Computed values

Task: estimate the r2SCAN+rVV10 result for Bi$_3$AuBa$_2$ (No. 25).
Answer: permittivity at 633 nm (ε1) 3.2 and permittivity at 633 nm (ε2) 17

Q: What does DFT (r2SCAN) give for Ta2Ge (I4/mcm)?
A: The permittivity at 633 nm (ε1) is 7.9 and the permittivity at 633 nm (ε2) is 22.

Q: What does DFT (r2SCAN) give for CaCuZn4 (Pmma)?
A: The permittivity at 633 nm (ε1) is -11 and the permittivity at 633 nm (ε2) is 15.

Task: estimate the r2SCAN+rVV10 result for BiBa$_2$As$_2$ (No. 71).
Answer: permittivity at 633 nm (ε1) 2.5 and permittivity at 633 nm (ε2) 11

Task: estimate the DFT (r2SCAN) result for SrNb3S6 (P63/mcm).
Answer: permittivity at 633 nm (ε1) 13 and permittivity at 633 nm (ε2) 2.5

Task: estimate the DFT (r2SCAN) result for Co3Ir (Pmm2).
Answer: permittivity at 633 nm (ε1) -8.8 and permittivity at 633 nm (ε2) 37

Task: estimate the DFT (r2SCAN) result for InAg$_3$ (No. 194).
Answer: permittivity at 633 nm (ε1) -12 and permittivity at 633 nm (ε2) 9.5

Task: estimate the DFT (r2SCAN) result for Pt$_8$LaSrB$_2$ (No. 191).
Answer: permittivity at 633 nm (ε1) -3.8 and permittivity at 633 nm (ε2) 25

Q: What does DFT (r2SCAN) give for Ga$_4$Pd$_3$Ni (No. 146)?
A: The permittivity at 633 nm (ε1) is 2.4 and the permittivity at 633 nm (ε2) is 31.

Task: estimate the DFT (r2SCAN) result for Al$_3$Cu$_2$Ba$_2$ (No. 12).
Answer: permittivity at 633 nm (ε1) 0.12 and permittivity at 633 nm (ε2) 18

Task: estimate the DFT (r2SCAN) result for BiPd$_6$Sc$_{12}$ (No. 204).
Answer: permittivity at 633 nm (ε1) 0.42 and permittivity at 633 nm (ε2) 18

Q: What does DFT (r2SCAN) give for NpPtK$_2$O$_6$ (No. 139)?
A: The permittivity at 633 nm (ε1) is 5.4 and the permittivity at 633 nm (ε2) is 5.3.

Task: estimate the DFT (r2SCAN) result for IrNiMg (No. 74).
Answer: permittivity at 633 nm (ε1) -13 and permittivity at 633 nm (ε2) 26

Task: estimate the DFT (r2SCAN) result for Bi$_2$NiMg$_4$ (No. 140).
Answer: permittivity at 633 nm (ε1) -12 and permittivity at 633 nm (ε2) 20

Task: estimate the DFT (r2SCAN) result for Zn$_7$Pd$_2$Y$_3$ (No. 166).
Answer: permittivity at 633 nm (ε1) -9.9 and permittivity at 633 nm (ε2) 8.4

Task: estimate the DFT (r2SCAN) result for Sc2Ga2Te (R-3m).
Answer: permittivity at 633 nm (ε1) 9.5 and permittivity at 633 nm (ε2) 20

Task: estimate the DFT (r2SCAN) result for Ag$_2$CuPd (No. 216).
Answer: permittivity at 633 nm (ε1) -6.6 and permittivity at 633 nm (ε2) 11

Q: What does DFT (r2SCAN) give for AlZn$_3$Mg$_4$Sr$_2$ (No. 115)?
A: The permittivity at 633 nm (ε1) is -9.4 and the permittivity at 633 nm (ε2) is 7.6.

Q: What does DFT (r2SCAN) give for Zn$_3$Ag$_4$MgCa$_2$ (No. 115)?
A: The permittivity at 633 nm (ε1) is -18 and the permittivity at 633 nm (ε2) is 8.3.

Task: estimate the DFT (r2SCAN) result for SrMg4Ir (Pmma).
Answer: permittivity at 633 nm (ε1) -8.4 and permittivity at 633 nm (ε2) 11

Task: estimate the DFT (r2SCAN) result for PtPd$_4$Ti$_2$ (No. 12).
Answer: permittivity at 633 nm (ε1) 11 and permittivity at 633 nm (ε2) 30

Task: estimate the DFT (r2SCAN) result for Au$_2$Pt$_3$La (No. 191).
Answer: permittivity at 633 nm (ε1) -3.4 and permittivity at 633 nm (ε2) 23

Task: estimate the DFT (r2SCAN) result for Zn$_2$La$_3$Ge$_4$ (No. 12).
Answer: permittivity at 633 nm (ε1) 0.23 and permittivity at 633 nm (ε2) 18

Q: What does DFT (r2SCAN) give for Ba2Au6ZnSn (C2/m, No. 12)?
A: The permittivity at 633 nm (ε1) is -7.6 and the permittivity at 633 nm (ε2) is 16.